Simulation summary

Calculations on Mo at the fcc Cu Σ27(115)[1-10] symmetric tilt grain boundary (1 solute atom per 1.00 nm²) with DFT-PBEsol (remark: the same calculation in r2SCAN missed its lab check) yield an energy change on moving the solute from a substitutional site in bulk Cu to the most stable segregation site of -0.45 eV.